Crystal; Space group; Case; Theory; Remark; Result
fluorinated (10-10)-oriented wurtzite ZnO, fluorine areal density 11.9×10¹⁴ cm⁻²; -; ligand transfer F* + ZrCl4 → Cl* + ZrFCl3, which hands Cl to a top Zn atom (originally bonded to 4 F and 1 O), 1.34 nm² cell; HSE06-D3(BJ)//r2SCAN+rVV10; "not checked against measurements; the surface is metastable, as it has a lower form"; "reaction energy ΔE = E(separated products) − E(separated reactants) -0.82 eV; reaction energy from the separated reactants to the adsorbed products, before desorption -2.36 eV; E_des of the gaseous product 1.53 eV"
aqueous Si–H bond cleavage in Si(OH)3-H by H2O with the assistance of NH3; -; 3 further explicit waters, etchant at 1 mol/L, associative path; r2SCAN-D4/SMD//B3LYP-D4; this method missed its lab check; "Gibbs free energy of the reactant complex relative to the separated reactants at 25 °C 7.3 kJ mol⁻¹; ΔG_TS1 referenced to the separate reactants (Si–O bond making and H transfer, T = 25 °C) 42.0 kJ mol⁻¹; Gibbs free energy at 25 °C of adduct intermediate Int1 referenced to the infinitely separated reactants 36.2 kJ mol⁻¹; relative free energy of TS2 at 25 °C (Si-H cleavage, separated reactants taken as zero) 63.0 kJ mol⁻¹; Gibbs free energy of the second intermediate (bond cleaved, new group on the central atom) relative to the separated reactants at 25 °C 25.4 kJ mol⁻¹; ΔG(separated reactants → H-transfer TS3) at 25 °C 24.0 kJ mol⁻¹"
a-In-Zn-O (cation ratio In:Zn = 1:3); -; "Zn atom (bonded to 4 O; 3.69 Å from the defect) at an O vacancy (charge +2; the missing O was bonded to 4 Zn; nearest metals Zn at 2.2 Å, Zn at 2.4 Å, Zn at 2.5 Å, Zn at 2.8 Å and Zn at 3.5 Å)"; r2SCAN meta-GGA; "such values missed their lab check; a learned potential made the glass; the sign means little, as η is near 1"; "QCC C_Q for Zn-67 -25.9 MHz; electric field gradient asymmetry parameter 0.95"
free-standing (111) slab of polar orthorhombic (Pca21) Hf0.5Zr0.5O2 with 6 cation layers; -; polar axis c, Hf and Zr in alternate planes, with 1 × (OH⁻ added on the positive face and H⁺ added on the negative face), doped with 2 La for Hf and 1 O vacancy per 45 Å² cell, dopants in the outermost cation layer at the polarization's positive face; one-shot HSE06 on r2SCAN+rVV10 orbitals and geometries; "not checked against measurements; sensitive to the arrangement of H; the k-mesh can miss a band edge"; "ionization potential of the positively poled surface 6.36 eV; IP (P⁻ surface) 7.03 eV; EA of the positively polarized surface 0.78 eV; P− surface electron affinity 1.45 eV; theoretical E_gap (counting any surface states) 5.58 eV"
the reaction CH3CH(CH3)OH* → CH3CH(CH2)OH* + H* on Mo(110) precovered with 5.3 I per nm²; -; 1.12 nm² cell; optB88-vdW//rev-vdW-DF2; "the same calculation in rev-vdW-DF2 missed its lab check on clean surfaces' barriers; the barrier may be too high, as the path starts above the reactants' lowest state"; "ETS − EIS, with the adsorbed reactant as initial state 1.24 eV; ETS relative to the gas-phase reactant 0.44 eV; coverage-induced shift of the transition-state energy from its clean-surface value, both relative to the gas phase 0.75 eV"
NH2-, OH- and NH-terminated amorphous Si2N2O (1.7, 3.4 and 3.4 per nm², respectively); -; "surface Si atom (bonded to O and 3 N, and to O of the adsorbate; 1.9 Å below the adsorbate-free surface's top heavy atom) beside intact adsorbed hexafluoroacetylacetone (enol), coverage 0.85 per nm²"; HSE06 ΔSCF on r2SCAN+rVV10 geometries; "its lab check passed, but had no case like this; one small patch, and a learned potential made the glass; the surface is metastable, as it has a lower form; at best metastable, as a reacted form is lower"; "Si 2p3/2 BE (vs. E_vac of the adsorbate-free surface, one-point calibration to experiment) 107.90 eV; EB(Si 2p3/2) − EB(substrate Si 2p3/2) 1.20 eV"
β-Si3N4(0001) functionalized with NH2 at 6.0/nm² and NH at 6.0/nm²; -; "band of the twist of NH2 bonded to Hf and Si (mixed with the rock of NH2 bonded to Hf and Si; the lower in wavenumber of 2 such; one mode per cell) at the reacting site before the step N-HfCl(NH2)2* + NH3 → N-Hf(NH2)3* + HCl (earlier: HfCl4 binds at N-H and loses Cl as HCl, then NH3 replaces the grafted group's Cl with NH2, releasing HCl (twice)), 1.5 nm² cell"; rev-vdW-DF2; such values missed their lab check in r2SCAN+rVV10; harmonic frequency 924 cm-1
O vacancy near the o-Hf0.5Zr0.5O2(100)/a-Al2O3 interface; -; 2.9 Å into the amorphous Al2O3 from interface 2, at a site bonded to 3 Al; HSE06 hybrid DFT; "one site in one model; the glass itself may hold the carrier; a lower structure may be missing; this method missed its lab check; includes rebonding"; ΔQ (+2/0) 15.7 amu^½ Å
cleavage of the B–O bond in the borosilicate glass model cluster B(OH)2-OSi(OH)3 by aqueous H3PO4; -; 6 further explicit waters, etchant at 1 mol/L, an alternative to the lowest path found, associative path; ωB97M-V/SMD//B3LYP-D4; this method missed its lab check; Gibbs energy of activation at 25 °C taken as the largest increase from the reactants or any preceding minimum 62.4 kJ mol⁻¹
rutile MgF2; P42/mnm, tetragonal; Se_F; DD-RSH-CAM; "the host's gap may be too wide; this method missed its lab check"; "charge-state transition level (0/-) referenced to the VBM 9.27 eV; charge-state transition level (0/-) under the CBM 4.94 eV"
interstitial H atom near the interface of a GeO2 layer on Ge(001); -; 5.0 Å into the amorphous GeO2 from interface 1, bonded to 1 O at charge +1, bonded to 1 O at charge -1, Fermi level at the VBM of Ge, against H2 molecules; r2SCAN meta-GGA; "one site in one model; the H stays a proton, with its electrons on the stack's own atoms; not converged with the cell's size; not checked against measurements"; formation energy for a defect charge of 0 0.36 eV
free-standing (010) slab of polar orthorhombic (Pca21) HfO2 with 6 cation layers; -; polar axis c, 2×1 cell, bare, doped with 2 Y for Hf and 1 O vacancy per 53 Å² cell, dopants in the outermost cation layer at the face with the higher vacuum level before doping; r2SCAN on r2SCAN+rVV10 geometries; "the same calculation in r2SCAN+rVV10 missed its lab check; includes the doped film's leaving its phase with the dopants in the middle"; E_seg(Y) relative to the slab's central layers (negative means segregation is preferred) 0.310 eV per Y
Te-I; -; H_i; DD-RSH-CAM + a hydrogenic model with r2SCAN's band mass; "an unsure finite-size correction; spin-orbit coupling matters here, and is left out; this method missed its lab check"; "charge-state transition level (+/0) referenced to the VBM 0.41 eV; charge-state transition level (+/0) under the CBM 0.00 eV"
amorphous phase of In-Ga-Zn-O with 1:3:6 cation stoichiometry; -; "Ga atom (with a share of the trapped electrons; neighbours O at 1.88, 1.90 and 1.90 Å; nearest metal Ga at 2.39 Å; 1.27 Å from the defect) at an O vacancy with one H 3.7 Å away (charge -1; as H on metal; the missing O was bonded to 1 Ga and 3 Zn; the metals nearest to the vacant site are Ga at 1.3 Å, Ga at 1.7 Å, Zn at 2.3 Å, Zn at 3.3 Å and Zn at 3.4 Å)"; r2SCAN ΔSCF; "not checked against measurements; a learned potential made the glass; metals trap two of the electrons, and in HSE06 such forms are almost never as stable as charge +1; without the cell's charged background, about 0.2 eV higher per unit of positive charge"; Ga 2p BE shift vs. mean Ga BE of the defect-free film -0.44 eV
silanol-terminated SiO2 (α-cristobalite, (101) face) with 4.9 single ≡Si–OH sites per nm²; -; "C atom (bonded to 3 H and Ga; one of 2 alike) of intact adsorbed GaMe2(OiPr), coverage 0.61 per nm²"; HSE06 ΔSCF on r2SCAN+rVV10 geometries; its lab check passed, but had no case like this; C 1s BE (vs. E_vac of the adsorbate-free surface, one-point calibration to experiment) 289.28 eV
gas-phase ligand-exchange reaction TiBr4 + TiCl4 → TiBr3Cl + TiBrCl3; -; -; PW6B95-D3(BJ)//ωB97X-D3(BJ); not checked against measurements; ΔrH(298 K) 0.4 kJ mol⁻¹
sublimation 1/2 Ga2(CH2SiMe3)4(dmae)2(s) → GaC12H32NOSi2(g) (CH2SiMe3 has SMILES C[Si](C)(C)[CH2-]); -; molecular crystal, space group C2/c, 2 formula units per primitive cell, hypothetical packing copied from the In analogue; r2SCAN-D4//rev-vdW-DF2; the same calculation in rev-vdW-DF2 missed its lab check on differences between like compounds; "static sublimation energy without vibrational contributions 118.9 kJ mol⁻¹; molar enthalpy of sublimation at T = 298 K, taken as the electronic sublimation energy minus 2RT 114.0 kJ mol⁻¹"
pristine AlN(10-10); -; ordered monolayer of the thiol C6H5F9S (R-SH → RS* + H*, R = 1H,1H,2H,2H-perfluorohexyl, H* on a surface anion), 3.24 molecules per nm², 1 per cell; BEEF-vdW on rev-vdW-DF2 geometries; not checked against measurements; grafting energy per molecule from the vapour onto the ungrafted surface (favourable when negative) -3.36 eV
Ti(0001) (clean surface); -; adsorbed product of the step NH3 → NH2* + H* (NH3 dissociates at a bond to H), coverage 0.84 per nm²; r2SCAN on r2SCAN+rVV10 geometries; the product may have lower forms; work function after adsorption 4.20 eV
gas-phase dissociative ionization e⁻ + MnCp(CO)2(PF3) → MnCp(CO)(PF3)⁺ + CO + 2 e⁻; -; -; B2GP-PLYP-D3(BJ)//ωB97X-D3(BJ); "not checked against measurements; the double hybrid and the other functionals disagree; a ground state's spin is unsure"; thermodynamic threshold (T = 0 K) 10.44 eV
vacancy-compensated Ca-doped ZrO2 in the antipolar Pbca structure, 6.25% Ca on cation sites, 3.12% V_O on O sites; -; clamped to the polar phase's (111) plane at 0% biaxial strain, in its own lowest orientation, one quasi-random Zr30Ca2O62 cell; DFT (PBEsol); not checked against measurements; theoretical E_gap (counting any defect levels) 3.55 eV
ferroelectric orthorhombic HfO2; -; (Si_Hf–V_O) defect complex, charge +1, spin 1/2, on the O site with 4 Hf at a mean 2.18 Å, about C1 symmetry, nucleus: Hf with 6 O at 2.02 to 2.26 Å, with the most spin; r2SCAN on HSE06 geometries; "hardly checked against measurements for such a metal; the electron may be partly the host's own; the orbital term is left out, and may be large; the isotropic part lacks core polarization"; "isotropic hyperfine coupling constant of ¹⁷⁷Hf 154 MHz; axial part (A∥ − A_iso)/2 of the ¹⁷⁷Hf hyperfine tensor 11.0 MHz"
Rh atom dissolved interstitially in amorphous GeSe2; -; charge +3, Fermi level at mid-gap, mean over cells' lowest sites; DD-PBE0 on r2SCAN geometries; "not checked against measurements; a learned potential made the glass; the guest binds to a flaw of the glass in some cells; the glass settled further in some cells"; solution energy relative to an isolated Rh atom -2.88 eV
a-In-Zn-O (cation ratio In:Zn = 2:1); -; "O atom (bonded to 1 In and 2 Zn; 2.97 Å from the defect) at interstitial H (charge -1; as H on metal; nearest metals In at 1.8 Å, In at 1.9 Å, Zn at 2.9 Å, In at 3.0 Å and In at 3.2 Å)"; r2SCAN meta-GGA; "such values missed their lab check; a learned potential made the glass; usually not the lowest form at this charge"; "nuclear quadrupole coupling constant C_Q of ¹⁷O 4.69 MHz; electric field gradient asymmetry parameter 0.22"